Compound & Symmetry & Functional & Result \\
\hline
VSn3O8 & Immm & r2SCAN meta-GGA & avg. distance from V to its 6 NNs 1.957 Å \\
ZnAlBTe4 & I-4 & HSE06 hybrid DFT & E$_{f}$ -0.27 eV per atom \\
rhombohedral thallium metaniobate & R3m & DFT (PBEsol) & static ε$_{r}$ 36.0 \\
In4Pd4BiSb3 & P-43m & r2SCAN meta-GGA & lowest optical-branch frequency at the BZ center (negative for an imaginary mode) 57.19 cm-1 \\